First-principles data

We ran vdW-DF-cx on Co4Al4GaGe [P-3m1, trigonal] (1/1 SL) and found that its electronic density of states near the Fermi level (within about 0.4 eV) is 0.690 states/eV per atom.
When MnSnNi6 [P4/mmm, tetragonal] (2/2 SL) is calculated with WC, the electronic density of states near the Fermi level (within about 0.4 eV) is 0.990 states/eV per atom, the spin polarization near the Fermi level is 7.19 % and the highest spin magnetic moment among all atomic sites is 3.176 μB.
We ran SCAN on MoCr2 [Fd-3m, cubic] and found that its electronic density of states near the Fermi level (within about 0.4 eV) is 1.229 states/eV per atom.
We ran DFT-PBEsol on LaYCd6 [P4/mmm, tetragonal] (1/1 SL) and found that its electronic density of states near the Fermi level (within about 0.4 eV) is 0.370 states/eV per atom, its arithmetic mean of the Voigt and Reuss shear moduli is 24.73 GPa, its VRH Young's modulus is 65.83 GPa, its Hill-averaged Poisson ratio is 0.331, its aggregate compressional wave velocity V_P is 3.465 km/s and its polycrystalline transverse sound velocity is 1.742 km/s.